DFT results

We ran PBEsol on the (111) surface of ScAu2In in Fm-3m and found that its surface energy σ is 1.18 J/m².
We ran LDA on the AuSc2 (112) surface in Pnma and found that its surface energy σ is 1.59 J/m².